Calculated properties

With HSE06, we obtain for monoclinic lutetium orthoaluminate (LuAlO3) (P21/m) a ΔH_f of -3.41 eV atom⁻¹.
Calculations on Na2OsZnC6N6 (Fm-3m) with MACE-MPA-0 (machine-learned potential) yield a ΔH_f of -0.07 eV atom⁻¹.
Calculations on Zn3TiRh4 (P4/mmm) with r²SCAN yield a ΔH_f of -0.68 eV atom⁻¹.
With PET-MAD-S 1.6 (machine-learned potential), we obtain for orthorhombic NbTa2W3 (Amm2) a ΔH_f of -0.06 eV atom⁻¹.
With PET-OMat-S (machine-learned potential), we obtain for BaPdGe2 (R-3m) a ΔH_f of -0.63 eV atom⁻¹.
With r²SCAN, we obtain for monoclinic ordered MgS0.25Se0.25Te0.5 (Cm) a ΔH_f of -1.26 eV atom⁻¹.
With LAK, we obtain for Co2CuSi2 (P4/mbm) (remark: doubtful: it includes the strain energy of another functional's geometry) a ΔH_f of -0.13 eV atom⁻¹.
Calculations on orthorhombic ordered Ta0.5Nb0.5As (Imm2) with LDA yield a ΔH_f of -0.70 eV atom⁻¹.
With GAM, we obtain for PtSn3S8 (R-3m) a ΔH_f of -0.22 eV atom⁻¹.
With TM, we obtain for trigonal SrLaAl2Si2 (P-3m1) a ΔH_f of -0.55 eV atom⁻¹.
With PET-OMat-S+D3(BJ) (machine-learned potential), we obtain for monoclinic ordered GaI0.5Br0.5 (C2/m) a ΔH_f of -0.63 eV atom⁻¹.
Calculations on trigonal Zr2Sn2PtS10 (P-3m1) with vdW-DF-cx yield a ΔH_f of -1.07 eV atom⁻¹.
Calculations on triclinic ordered Mg0.5Cd0.5Se (P1) with WC yield a ΔH_f of -0.88 eV atom⁻¹.
With BEEF-vdW, we obtain for V4InZnC2 (P-6m2) a ΔH_f of -0.36 eV atom⁻¹.
Calculations on triclinic LiAgCdSiSe3Te (P1) with SevenNet-l3i5 (machine-learned potential) yield a ΔH_f of -0.54 eV atom⁻¹.
Calculations on trigonal Ga3Al3P2Sb4 (P3m1) with PBEsol yield a ΔH_f of -0.17 eV atom⁻¹.
Calculations on rhombohedral CaPdBi2O6 (R3) with BEEF-vdW yield a ΔH_f of -1.38 eV atom⁻¹.
With r²SCAN, we obtain for Cd2Zn2S3Te (P3m1) a ΔH_f of -0.72 eV atom⁻¹.
With PBEsol, we obtain for orthorhombic ordered BaSe0.25S0.5Te0.25 (Pmmm) a ΔH_f of -2.00 eV atom⁻¹.
With r2SCAN+rVV10, we obtain for tetragonal Ni5SiP (P4/mmm) a ΔH_f of -0.51 eV atom⁻¹.
With vdW-DF3-opt2, we obtain for Ir2ZnAl (P4/mmm) a ΔH_f of -0.60 eV atom⁻¹.
Calculations on Mg5Si (P-62m) with PET-MAD-S 1.6 (machine-learned potential) yield a ΔH_f of 0.08 eV atom⁻¹.
Calculations on hexagonal WV4C5 (P-6m2) with optB86b-vdW yield a ΔH_f of -0.19 eV atom⁻¹.
Calculations on Sr3FeCu2O6 (C2/m) with PBEsol yield a ΔH_f of -1.90 eV atom⁻¹.
With WC, we obtain for monoclinic BeZn2SeTeS (Cm) (remark: doubtful: it includes the strain energy of another functional's geometry) a ΔH_f of -0.62 eV atom⁻¹.
Calculations on hexagonal Mg2Ga (P-62m) with optB88-vdW (remark: doubtful: it includes the strain energy of another functional's geometry) yield a ΔH_f of -0.17 eV atom⁻¹. In experiments on Mg2Ga (P-62c), the formation enthalpy is -35.1 kJ/mol, or -0.12126 eV/atom (referred to solid Mg and solid Ga).
With TM, we obtain for tetragonal ZrNbW2Ge2 (P4mm) a ΔH_f of -0.38 eV atom⁻¹.
With r2SCAN+SOC, we obtain for Ti5Mo4Al (P4/mmm) a ΔH_f of -0.15 eV atom⁻¹.
With r²SCAN, we obtain for In2SnSe5 (P1) a ΔH_f of -0.51 eV atom⁻¹.
Calculations on rhombohedral Ga2Al5P4As3 (R3m) with rev-vdW-DF2 (remark: doubtful: it includes the strain energy of another functional's geometry) yield a ΔH_f of -0.52 eV atom⁻¹.
Calculations on orthorhombic NbAuZn (Cmcm) with MACE-MPA-0 (machine-learned potential) (remark: doubtful: it relaxed to a cell whose proportions differ from the given one's by over 8%) yield a ΔH_f of 0.00 eV atom⁻¹.
Calculations on triclinic CsLiTeBr5Cl (P1) with LAK (remark: doubtful: it includes the strain energy of another functional's geometry) yield a ΔH_f of -1.26 eV atom⁻¹.